Calculated properties

monoclinic VOF3 (vanadium trifluoride oxide) (Pc); r2SCAN+rVV10; CB effective mass mn* within the layers: 3.9 m_e; electron effective mass mn* (density of states): 13 m_e; NC (300 K): 1.1e+21 per cm³; energy difference between the first and second conduction bands: 0.01 eV; hole effective mass mp*: 14 m_e; hole eff. mass (in-plane): 24 m_e